Computed values

EV93 gives gadolinium pyrogermanate (Gd2Ge2O7) (No. 12) a maximum site-projected spin moment of 6.755 μB.
GGA-PBEsol predicts that a (101) slab of SnIn2Ag2 (No. 127) (6.1 Å film) (remark: doubtful) has a density of electronic states g(E) within roughly 0.2 eV on either side of the Fermi level of 0.387 states/eV per atom.
HSE gives the (11-20) surface of SrLaPt2As2 (P-3m1) (8.6 Å film) a density of electronic states g(E) within roughly 0.2 eV on either side of the Fermi level of 0.627 states/eV per atom.
HISS+SOC predicts that a (010) slab of double perovskite strontium yttrium tantalate (5.9 Å film) has an ionisation energy of 6.42 eV.
GGA-PBEsol gives a (010) slab of Pt2GeBi (No. 57) (3.6 Å film) a mean nearest-neighbour distance of 2.540 Å, a slab thickness between the outermost nuclei of 2.410 Å and a minimum interatomic distance of 2.440 Å.
HISS predicts that a (110) slab of AlHfC2 (No. 123) (9.0 Å film) has a calculated band gap of 0.00 eV.
DFT-LDA predicts that neutral Si_Co (next to 3 Ge, 8 Ni and 2 Si) in Ni6Co2SiGe3 (No. 6) (24-atom cell, from the pure elements) (remark: doubtful: it includes the strain energy of another functional's geometry) has a formation enthalpy of 1.16 eV.
GGA-PBEsol predicts that the (11-20) surface of Ti4SnN2O (P-6m2) (4.6 Å film) has a work function φ of 3.33 eV.
HSE predicts that the (100) surface of RbKBi2O4 (C2) (9.8 Å film) has a surface energy per unit area of 0.39 J/m^2.
MACE-MPA-0 (machine-learned potential) predicts that Al6CuRu2 (No. 12) has an average volume per atom of 13.9 Å³/atom.
GGA-PBEsol predicts that a (101) slab of Pd2Pt4Mg2B (No. 139) (4.6 Å film) has a calculated band gap of 0.00 eV.
HSE gives the (110) surface of ZnHfN2 (I-42d) (8.3 Å film) a CBM depth below vacuum of 2.34 eV.
GGA-PBEsol predicts that neutral V_Ge (5-fold site) in Au2LaGe2 (No. 129) (30-atom cell) has a density of electronic states g(E) within roughly 0.4 eV on either side of the Fermi level of 0.428 states/eV per atom.
HSE gives the (110) surface of MoRu3Si2 (P4/mmm) (8.1 Å film) a density of electronic states g(E) within roughly 0.2 eV on either side of the Fermi level of 0.318 states/eV per atom.
GGA-PBEsol predicts that Co2AgAl (P-6m2) has a C12 of 131.6 GPa, a C13 of 67.31 GPa, a C33 of 259.4 GPa, a C44 of 54.94 GPa, a maximum site-projected spin moment of 0.993 μB and a ν_VRH of 0.309.
GGA-PBEsol gives Al2Cu5Si (No. 139) a formation energy per atom of -0.11 eV/atom.
r²SCAN predicts that the (110) surface of PtNi5 (P4/mmm) (10.9 Å film) has a surface energy per unit area of 2.23 J/m^2.
PET-OMAD-S (machine-learned potential) predicts that AlZn2Sc2 (No. 127) has an average volume per atom of 18.0 Å³/atom.
DFT-LDA predicts that a (10-10) slab of Sn2AgPd2 (No. 164) (3.9 Å film) has a density of electronic states g(E) within roughly 0.2 eV on either side of the Fermi level of 0.505 states/eV per atom.
HISS gives CuAg4Li (No. 38) a calculated band gap of 0.00 eV.
r2SCAN+D3(BJ) gives the (110) surface of Pt3Sb2 (Ibam) (11.1 Å film) a work function φ of 4.56 eV.
r²SCAN gives Ga3Ti2 (No. 83) a formation energy per atom of -0.51 eV/atom.
GGA-PBEsol predicts that Ga4Ba9 (No. 87) has a formation energy per atom of -0.25 eV/atom.
HSE12s predicts that a (100) slab of AlCo2Zr2 (No. 71) (4.0 Å film) (remark: doubtful: it includes the strain energy of another functional's geometry) has a surface energy per unit area of 1.91 J/m^2.